DFT results

low-density amorphous InGaZnO$_4$ (5.24 g/cm³), O atom (bonded to 3 In and 1 Zn; 3.00 Å from the defect) at an O vacancy (charge 0; the missing O was bonded to 1 In, 1 Ga and 1 Zn; nearest metals In at 1.4 Å, Ga at 1.4 Å, Zn at 2.6 Å, Zn at 3.4 Å and Zn at 3.5 Å) by LAK on r2SCAN geometries (remark: such values missed their lab check; a learned potential made the glass) => ¹⁷O quadrupole coupling C_Q (eQV_zz/h) 2.68 MHz